r²SCAN predicts that diamond (Fd-3m) with Te on 0.781% of the C sites (1.4×10²¹ cm⁻³) (periodic array of neutral dopants, at the undoped r2SCAN lattice, site symmetry 3m, no spin-orbit coupling) (remark: not checked against measurements; another form is close in energy, and other methods may prefer it) has a theoretical mean energy of the Te p level in the gap (above the valence band edge) of 3.66 eV, a theoretical bottom of the Te p level in the gap (above the valence band edge) of 3.37 eV, a theoretical top of the Te p level in the gap (above the valence band edge) of 3.84 eV, a filling of the Te p level in the gap of 100 % and a share on Te of the Te p level in the gap of 35 %.